Calculated properties

At the WC level, Ni₂In₃ (P3̄m1, #164) shows a DOS near EF (about ±0.2 eV) of 0.340 states/eV per atom.